Simulation summary

Al3Pd2Gd (P6/mmm, No. 191)
functional: r2SCAN
calculated band gap: 0.00 eV

calcite-type scandium borate (R-3c, No. 167)
functional: r²SCAN0
calculated band gap: 7.52 eV

cubic strontium stannate (Pm-3m, No. 221)
functional: HSE06
calculated band gap: 3.14 eV
measured: SrSnO3 (Pnma): band gap 4.16 eV

In2CuAsS2 (I-4m2, No. 119)
functional: HSE06
calculated band gap: 0.64 eV

Cs2AgYBr6 (Fm-3m)
functional: HSE06
calculated band gap: 4.58 eV

CsSbTeO6 (Imma)
functional: DD-RSH-CAM with spin-orbit coupling
calculated band gap: 4.44 eV

double perovskite calcium orthotellurate
functional: DD-r²SCANH with spin-orbit coupling
calculated band gap: 7.02 eV

LiKGeF6 (P312, No. 149)
functional: HSE06 with spin-orbit coupling
calculated band gap: 8.92 eV

AgLaF4 (P-6, No. 174)
functional: G0W0 with spin-orbit coupling
calculated band gap: 6.09 eV

aluminum monosulfide (AlS) (R3m, No. 160)
functional: TASK
calculated band gap: 2.34 eV

Al2GaAgAs2Te2 (P-4m2, No. 115)
functional: HSE06
calculated band gap: 1.48 eV

AlZnAsTe (R3m, No. 160)
functional: HSE06+D3
calculated band gap: 2.09 eV